Computed values

HgCdSeTe in Pmm2
functional: WC
computed electronic band gap: 0.0 eV

platinum (Pt) in Fm-3m, No. 225
functional: EAM (force field)
longitudinal sound velocity v_l (polycrystalline): 3.776 km s⁻¹
polycrystalline shear wave velocity: 1.444 km s⁻¹
θ_D from the mean sound velocity: 194.7 K
experiment: longitudinal speed of sound 4.08 km/s (fcc, 293 K), transverse speed of sound 1730 m/s (293 K), Debye temperature 230 K (approximate value)

Ca2 Pb1 Sn5 in Pmmm, No. 47
functional: DFT-PBEsol
compression modulus: 49 GPa

Cr3 Fe1 Si4 in R3, No. 146, biaxially strained by +1.2% in the (0001) plane
functional: MACE-MPA-0 (machine-learned potential)
energy relative to the unstrained structure: 3.867 meV per atom
mean in-plane normal stress in the tension-positive convention: 4.176 GPa